Computed values

a-InGaZnO₄, O atom (bonded to 1 In, 1 Ga and 1 Zn; 3.35 Å from the defect) at an O vacancy holding one H (charge +1; as H on metal; the missing O was bonded to 1 In, 2 Ga and 1 Zn; nearest metals Ga at 1.9 Å, Zn at 2.1 Å, In at 2.3 Å, Ga at 2.5 Å and Ga at 2.9 Å) by LAK on r2SCAN geometries (remark: such values missed their lab check; a learned potential made the glass) → quadrupole coupling C_Q of ¹⁷O 5.16 MHz